DFT results

Crystal & Symmetry & Method & Plasma frequency ω$_{p}$ [eV] & Root mean square (RMS) electron velocity on the Fermi surface [×10⁵ m/s] & ρ$_{0}$ × λ [×10⁻¹⁶ Ω m²] \\
\hline
V$_{6}$PdAl & #200 & r2SCAN & 2.34 & 1.72 & 17.3 \\